SrGa$_{2}$O$_{4}$ (space group C2) by HSE06 hybrid DFT -> theoretical minimum direct band gap 4.66 eV, theoretical fundamental gap including spin–orbit effects 4.66 eV; vs experiment: SrGa2O4 (phase not stated): optical gap = 4.7 eV (optical absorption)